{"formula": "orthorhombic titanium disilicide", "sg": "Fddd", "case": "randomly distributed Pt_Ti substitutional defects, 36% of Ti sites, equivalent to 11.9 per 100 total lattice sites", "xc": "PBEsol", "remark": "many defects may have changed form on relaxing; a cell changed shape, which a film might not allow", "root-mean-square displacement of the atoms from their lattice sites [Å]": 0.31, "largest principal strain against the perfect crystal at equal volume (in any cell, uncertain by up to 2 points) [%]": 3.5}
{"formula": "cubic molybdenum", "sg": "Im-3m", "case": "randomly distributed Sb_Mo substitutional defects, 12.0 for every 100 atomic sites of the perfect crystal", "xc": "PBEsol", "root-mean-square displacement of the atoms from their lattice sites [Å]": 0.09, "largest principal strain against the perfect crystal at equal volume (in any cell, uncertain by up to 2 points) [%]": 0.3}
{"formula": "cubic cobalt disilicide", "sg": "Fm-3m", "case": "randomly distributed Pt_Co substitutional defects, 9% of Co sites, equivalent to 2.9 per 100 total lattice sites", "xc": "PBEsol", "root-mean-square displacement of the atoms from their lattice sites [Å]": 0.08, "largest principal strain against the perfect crystal at equal volume (in any cell, uncertain by up to 2 points) [%]": 0.5}
{"formula": "cubic rhodium aluminide", "sg": "Pm-3m", "case": "randomly distributed Mg_Al substitutional defects, 24% of Al sites, equivalent to 11.8 per 100 total lattice sites", "xc": "PBEsol", "root-mean-square displacement of the atoms from their lattice sites [Å]": 0.05, "largest principal strain against the perfect crystal at equal volume (in any cell, uncertain by up to 2 points) [%]": 0.1}
{"formula": "tetragonal copper dialuminide", "sg": "I4/mcm", "case": "randomly distributed Ru_Cu substitutional defects, 19% of Cu sites, equivalent to 6.2 per 100 total lattice sites", "xc": "PBEsol", "root-mean-square displacement of the atoms from their lattice sites [Å]": 0.07, "largest principal strain against the perfect crystal at equal volume (in any cell, uncertain by up to 2 points) [%]": 0.5}